[harmonic transition-state theory on RPBE//rev-vdW-DF2] RhCl(PF3)2* → RhCl(PF3)* + PF3* on CH3/Rh(211) (CH3 precoverage = 7.9 nm⁻²), in-plane cell area 1.78 nm² (remark: the layer rearranges into a higher form than its reference, and a lower one may exist; the search may have missed a lower arrangement of the layer; only an estimate, as no saddle converged; may be too fast, as any rise to the separated fragments isn't counted): log10 of the reaction probability per collision from the gas (300 °C, if the layer doesn't block it) = -31.2
[HSE06 (partly with r2SCAN force constants) + T-matrix and Boltzmann transport] beta-Ga2O3 in C2/m, Mn on Ga's site, octahedral Ga site, charge +1, 3 unpaired electrons, no free-carrier scattering, averaged over directions (remark: the same calculation in r2SCAN missed its lab check on dopants that give free carriers; the defect's scattering is probably a little low; leaves out scattering by the defect's spin or reorientation): threshold defect concentration (lowering the lattice thermal conductivity at 300 K by 10%) = 2.6e+20 cm⁻³
[r2SCAN+rVV10//rev-vdW-DF2] the reaction Al(CH3)2Cl* → Al(CH3)2* + Cl* on Al-terminated RuAl(100) precovered with 13.0 F per nm², 1.07 nm² cell (remark: the same calculation in rev-vdW-DF2 missed its lab check on clean surfaces' barriers; the surface itself rearranges; the layer rearranges into a higher form than its reference, and a lower one may exist; an adsorbed state may be short-lived): activation barrier from the adsorbed reactant = 0.47 eV
[ωB97M-V/C-PCM//B3LYP-D4] aqueous F⁻ cleavage of the B-N bond of the B(NH2)2-NHB(NH2)2 cluster, a model of boron nitride, associative pathway, 3 additional explicit waters, etchant concentration 1 mol/L (remark: this method missed its lab check): Gibbs energy of the product complex relative to the separated reactants (25 °C) = 61.0 kJ/mol
[r2SCAN+rVV10] (101)-oriented alpha-cristobalite SiO2 with 4.9 Q3 Si-OH surface sites per nm², band of the bend of OH bonded to Si (mixed with the Si-O stretch of OH bonded to Si; one mode per cell) at the reacting site before the step O-HfBr3* + H2S → O-HfBr2(SH)* + HBr (earlier: HfBr4 binds at O-H and loses Br as HBr), in-plane cell area of 1.6 nm² (remark: such values missed their lab check in r2SCAN+rVV10): harmonic wavenumber = 895 cm-1
[transition-state theory on r2SCAN+rVV10 with PBEsol's prefactor] lone Ir adatom at a square-microfaceted A step on Hf(0001) (remark: this method missed its lab check on barriers; the slab's magnetism may be an artefact): rate per path of hopping on the terrace (25 °C) = 620000 s⁻¹, rate per path of hopping on the terrace (100 °C) = 1.3e+07 s⁻¹, rate per path of hopping on the terrace (250 °C) = 4.5e+08 s⁻¹, rate per path of hopping on the terrace (400 °C) = 3.1e+09 s⁻¹
[harmonic transition-state theory on r2SCAN+rVV10//rev-vdW-DF2] decomposition of SiH3N(CH3)2* to SiH2N(CH3)2* + H* over silicon-terminated tetragonal MoSi2(112) with preadsorbed chlorine (8.1 atoms/nm²), in-plane cell area 1.24 nm² (remark: the same calculation in rev-vdW-DF2 missed its lab check on clean surfaces' barriers; the layer has a lower arrangement that the search missed; the saddle has no imaginary mode on a rigid slab; the surface itself rearranges; may include a further rebuilding of the surface; may be too fast, as any rise to the separated fragments isn't counted): log10 of the reaction probability per collision from the gas (300 °C, if the layer doesn't block it) = -15.9
[r2SCAN] AlAs in F-43m, under a constant hydrostatic pressure of 4 GPa, in shear on (111) along [11-2], other stresses relaxed, stress and strain counted from the hydrostatic state: strain normal to the plane (at 42% shear strain) = -2.8 %, strain normal to the plane (at 45.5% shear strain) = -3.3 %
[r2SCAN] Al3 Sc1 in #221, vacancy-assisted Bi migration, substitutional on the Al site, paired with V_Al: Bader charge of Bi (in the lowest state) = -1.23 e, magnetic moment of Bi (in the lowest state) = 0 μB, relaxation volume (in the lowest state) = 10.5 Å³, shortest Bi-Sc distance (in the lowest state) = 2.88 Å, shortest Bi-Al distance (in the lowest state) = 2.94 Å
[DD-PBE0 on HSE06 geometries] 4H-SiC, S substitutional on C complexed with C on the Si site (S_C–C_Si), 4H polytype, charge +1, spin 1/2, on the hexagonal site of C and the quasi-cubic site of Si, about Cs symmetry, nucleus: Si with 4 C at 1.87 to 1.89 Å, 2.61 Å from the atom with the most spin, mean of 2 alike (remark: the isotropic part lacks core polarization): isotropic ²⁹Si hyperfine coupling a = -52.8 MHz, axial ²⁹Si hyperfine coupling b (A∥ = a + 2b) = -2.68 MHz
[r2SCAN on HSE06 geometries] m-HfO2, Ta substitutional on Hf complexed with a Mg substitutional on Hf (Ta_Hf–Mg_Hf), charge -2, spin 1/2, about C1 symmetry, nucleus: Hf with 7 O at 2.06 to 2.24 Å, 3.44 Å from the atom with the most spin: net spin on the atom (in its Voronoi cell) = 0.015 electrons
[r2SCAN+rVV10] clean amorphous Al2O3 surface, reaction AlCl3* + CO(g) → AlCl3(CO)* at a top Al atom (originally bonded to 3 O), surface area of 1.11 nm² per cell (remark: not checked against measurements; a state may be metastable; one patch of a glass that a learned potential made): reaction energy of the ligand's uptake = -0.19 eV